[rVV10] AlCo2Ge2, thin (0001)-oriented layer, approximately 9 Å thick, indexed in the unit cell of the ordered structure: density of states within about 0.2 eV of the Fermi energy = 0.474 states/eV per atom
[r²SCAN] YSc2Ir3 [P4/mmm] (remark: doubtful): density of states within about 0.2 eV of the Fermi energy = 0.276 states/eV per atom
[r²SCAN] AuScSn, thin (10-10)-oriented layer, around 8 Å in thickness, indices relative to the ordered structure's axes, outermost Au exchanged for Pd: density of states within about 0.2 eV of the Fermi energy = 0.652 states/eV per atom
[r²SCAN] C2Nb2V [C2/m], (001) facet, 16.5 Å thick film: density of states within about 0.2 eV of the Fermi energy = 0.535 states/eV per atom
[v2-sregTM] ScRuIn, (10-10) film, about 11 Å thick (on the ordered crystal's own axes): density of states within about 0.2 eV of the Fermi energy = 0.714 states/eV per atom
[GGA-PBEsol] CoSn2 [I4/mcm]: density of states within about 0.2 eV of the Fermi energy = 0.491 states/eV per atom
[GGA-PBEsol] CuInSn [R-3m]: density of states within about 0.2 eV of the Fermi energy = 0.378 states/eV per atom
[HSE] Mo6Ti [Fmmm]: density of states within about 0.2 eV of the Fermi energy = 0.561 states/eV per atom
[HISS] Y2Pt2In3 [C2/m], (001) surface, 20.3 Å film: density of states within about 0.2 eV of the Fermi energy = 0.497 states/eV per atom
[r²SCAN] ScAgCuIn [F-43m], (110) surface, 6.9 Å film: density of states within about 0.2 eV of the Fermi energy = 0.637 states/eV per atom
[DFT-LDA] Au3Sn2 [Fdd2], (010) surface, 3.5 Å film: density of states within about 0.2 eV of the Fermi energy = 0.522 states/eV per atom
[GGA-PBEsol] CuMoPt2 [P4/mmm]: density of states within about 0.2 eV of the Fermi energy = 0.546 states/eV per atom, average electron speed at the Fermi level = 5.295 10⁵ m/s, Voigt–Reuss–Hill shear modulus = 121.2 GPa, Hill-averaged Young's modulus = 313.6 GPa, elastic modulus C11 = 460.1 GPa, elastic modulus C12 = 118.6 GPa
[r²SCAN] Co3Si [I4/mmm], (100) facet, 3.5 Å thick film: density of states within about 0.2 eV of the Fermi energy = 0.468 states/eV per atom, spin polarization near the Fermi level = -28.44 %, largest local magnetic moment (spin contribution) = 1.805 μ_B
[HSE] MgScCu2Ga2 [P-3m1]: density of states within about 0.2 eV of the Fermi energy = 0.344 states/eV per atom
[GGA-PBEsol] V3CoNi2Si3 [P3m1], (11-20) surface, 3.7 Å film: density of states within about 0.2 eV of the Fermi energy = 0.971 states/eV per atom, spin polarization near the Fermi level = 13.50 %, largest local magnetic moment (spin contribution) = 1.288 μ_B
[DFT-LDA] N4Ti3V2 [C2/m], (001) facet, 12.4 Å thick film: density of states within about 0.2 eV of the Fermi energy = 0.646 states/eV per atom
[r²SCAN+rVV10] NiPt2Y3 [P2_1/m], (010) facet, 8.7 Å thick film: density of states within about 0.2 eV of the Fermi energy = 0.623 states/eV per atom
[GGA-PBEsol] Al3Ir [Cmcm], (010) facet, 9.5 Å thick film: density of states within about 0.2 eV of the Fermi energy = 0.476 states/eV per atom
[HSE] Sc4FeGa3 [P4/mmm]: density of states within about 0.2 eV of the Fermi energy = 0.242 states/eV per atom
[DFT-LDA] Zr2CuSi4 [Cmcm], (001) surface, 5.5 Å film: density of states within about 0.2 eV of the Fermi energy = 0.549 states/eV per atom
[HSE] Sc4CN [C2/m], (010) surface, 8.1 Å film: density of states within about 0.2 eV of the Fermi energy = 0.629 states/eV per atom
[HSE12s] HfMoN2 [Pnma], (100) facet, 10.9 Å thick film: density of states within about 0.2 eV of the Fermi energy = 0.258 states/eV per atom
[r²SCAN] Ga3Mg [Pm-3m]: density of states within about 0.2 eV of the Fermi energy = 0.324 states/eV per atom, average electron speed at the Fermi level = 13.27 10⁵ m/s
[BLYP] HfNi3Zn2 [P-3m1], (10-10) facet, 10.8 Å thick film: density of states within about 0.2 eV of the Fermi energy = 0.605 states/eV per atom
[HSE] SnVW [I4/mmm]: density of states within about 0.2 eV of the Fermi energy = 0.586 states/eV per atom
[GGA-PBEsol] Pd4Pt5Rh [P4/mmm], (101) facet, 10.9 Å thick film: density of states within about 0.2 eV of the Fermi energy = 1.903 states/eV per atom
[GGA-PBEsol] S2Te2Y3 [C2/m], (001) facet, 21.5 Å thick film: density of states within about 0.2 eV of the Fermi energy = 0.267 states/eV per atom
[DFT-LDA] Cu6Zn [R-3], (11-20) facet, 10.1 Å thick film: density of states within about 0.2 eV of the Fermi energy = 0.306 states/eV per atom
[MS-PBEl] Ni5Si [Pmmn], (010) facet, 10.9 Å thick film: density of states within about 0.2 eV of the Fermi energy = 0.725 states/eV per atom, spin polarization near the Fermi level = -50.02 %, largest local magnetic moment (spin contribution) = 0.528 μ_B
[HSE] ZrCu2Zn [Fm-3m], (110) surface, 6.5 Å film: density of states within about 0.2 eV of the Fermi energy = 0.491 states/eV per atom
[DFT-LDA] Mg2Pt3Ta [P4/mmm], (110) facet, 8.1 Å thick film: density of states within about 0.2 eV of the Fermi energy = 0.583 states/eV per atom
[optB88-vdW] Ge2Ru3Ta, thin (101)-oriented layer, around 11 Å in thickness, indices relative to the ordered structure's axes, outermost Ru exchanged for Ni: density of states within about 0.2 eV of the Fermi energy = 0.587 states/eV per atom